Task: estimate the PW6B95-D3(BJ)//ωB97X-D3(BJ) result for the precursor complex in the gas-phase ligand metathesis of InCl3 with AlH(CH3)2 giving InHCl2 and Al(CH3)2Cl (in the singlet electronic state) (remark: not checked against measurements).
Answer: relative enthalpy ΔH at 298 K (isolated reactants taken as zero) -102.1 kJ/mol

Q: What does PBE0-D3(BJ)//ωB97X-D3(BJ) give for the reactant-side complex (gas-phase oxidative addition, PtCl2(CO) + SiH2Cl2 → PtH(SiHCl2)Cl2(CO)) (in the singlet electronic state) (remark: not checked against measurements)?
A: The relative enthalpy ΔH at 298 K (isolated reactants taken as zero) is -85.7 kJ/mol.

Task: estimate the PBE0-D3(BJ)//ωB97X-D3(BJ) result for the reactant complex of the gas-phase abstraction RhCl(CO)2 + SiCl3 → Rh(CO)2 + SiCl4 (doublet) (remark: not checked against measurements).
Answer: relative enthalpy ΔH at 298 K (isolated reactants taken as zero) -170.6 kJ/mol

Task: estimate the r2SCAN-D4//ωB97X-D3(BJ) result for the gas-phase complex formed between Al(CH3)3 and SiH3NHSiH3 before they react to yield Al(N(SiH3)2)(CH3)2 and CH4 (singlet; second reactant: a molecular model of an imide bridge; surface modeled: silicon nitride) (remark: not checked against measurements).
Answer: relative enthalpy ΔH at 298 K (isolated reactants taken as zero) -69.9 kJ/mol

Q: What does PBE0-D3(BJ)//ωB97X-D3(BJ) give for the reactant complex of the gas-phase abstraction Pt(CH3)2(CO)2 + H → Pt(CH2)(CH3)(CO)2 + H2 (doublet) (remark: not checked against measurements)?
A: The relative enthalpy ΔH at 298 K (isolated reactants taken as zero) is 0.1 kJ/mol.

Task: estimate the PW6B95-D3(BJ)//ωB97X-D3(BJ) result for the gas-phase complex formed between MoCl5 and Si(OH)(CH3)(OSiH3)2 before they react to yield Mo(OSi(CH3)(OSiH3)2)Cl4 and HCl (doublet; second reactant: a molecular model of a silanol beside a methyl; surface modeled: a low-k organosilicate) (remark: not checked against measurements).
Answer: relative enthalpy ΔH at 298 K (isolated reactants taken as zero) -75.5 kJ/mol

Q: What does PW6B95-D3(BJ)//ωB97X-D3(BJ) give for an oxidative-addition intermediate in the homogeneous gas reaction between Pt(PF3)3 and H2 that produces PtH2(PF3)3 (singlet state, after bond formation but before bond cleavage) (remark: not checked against measurements)?
A: The relative enthalpy ΔH at 298 K (isolated reactants taken as zero) is 7.3 kJ/mol.

Q: What does r2SCAN-D4//ωB97X-D3(BJ) give for an intermediate of the gas-phase protolysis RhCl(PF3)2 + N2H4 → Rh(NH2NH)(PF3)2 + HCl (singlet, whose only reacting bonds are the old H-N and the new Rh-N) (remark: not checked against measurements)?
A: The relative enthalpy ΔH at 298 K (isolated reactants taken as zero) is -67.9 kJ/mol.

Task: estimate the r2SCAN-D4//ωB97X-D3(BJ) result for the product complex of the vapor-phase ligand redistribution Nb(CH3O)5 + AlH3 → NbH(CH3O)4 + AlH2(CH3O) (in the singlet electronic state) (remark: not checked against measurements).
Answer: relative enthalpy ΔH at 298 K (isolated reactants taken as zero) -189.6 kJ/mol

Task: estimate the PBE0-D3(BJ)//ωB97X-D3(BJ) result for the product complex of the vapor-phase ligand redistribution MoI4 + AlH(CH3)2 → MoHI3 + Al(CH3)2I (S = 1) (remark: not checked against measurements).
Answer: relative enthalpy ΔH at 298 K (isolated reactants taken as zero) -117.0 kJ/mol

Task: estimate the ωB97M-V//ωB97X-D3(BJ) result for the product complex of the gas-phase ligand exchange InCl3 + Al(C2H5)3 → In(C2H5)Cl2 + Al(C2H5)2Cl (singlet) (remark: not checked against measurements).
Answer: relative enthalpy ΔH at 298 K (isolated reactants taken as zero) -208.6 kJ/mol

Q: What does PW6B95-D3(BJ)//ωB97X-D3(BJ) give for the reactant-side complex (gas-phase oxidative addition, PtCl2(CO) + N2H4 → Pt(NH2)2Cl2(CO)) (in the singlet electronic state) (remark: not checked against measurements)?
A: The relative enthalpy ΔH at 298 K (isolated reactants taken as zero) is -204.7 kJ/mol.

Q: What does ωB97M-V//ωB97X-D3(BJ) give for the reactant complex of the gas-phase ligand exchange NiCp2 + Al(CH3)3 → Ni(CH3)Cp + Al(CH3)2Cp (triplet) (remark: not checked against measurements)?
A: The relative enthalpy ΔH at 298 K (isolated reactants taken as zero) is -19.0 kJ/mol.

Task: estimate the PBE0-D3(BJ)//ωB97X-D3(BJ) result for the reactant complex of the gas-phase ligand exchange MoO2Br2 + Al(CH3)2Cl → MoO2BrCl + Al(CH3)2Br (singlet) (remark: not checked against measurements).
Answer: relative enthalpy ΔH at 298 K (isolated reactants taken as zero) -76.5 kJ/mol

Task: estimate the ωB97M-V//ωB97X-D3(BJ) result for an intermediate of the gas-phase reaction Hf(N(CH3)2)3Cp + HOSiH2OSiH2OH → Hf(OSiH2OSiH2OH)(N(CH3)2)3 + CpH (singlet, whose only reacting bonds are the old H-O and the new Hf-O and the new H-C, off the path; path: proton relay through the neighboring OH; second reactant: a molecular model of a pair of neighbouring silanols; surface modeled: silica) (remark: not checked against measurements).
Answer: relative enthalpy ΔH at 298 K (isolated reactants taken as zero) -80.1 kJ/mol

Task: estimate the PBE0-D3(BJ)//ωB97X-D3(BJ) result for the precursor complex in the gas-phase ligand metathesis of ScCl3 with Si2H6 giving ScHCl2 and SiH3SiH2Cl (in the singlet electronic state) (remark: not checked against measurements).
Answer: relative enthalpy ΔH at 298 K (isolated reactants taken as zero) -48.8 kJ/mol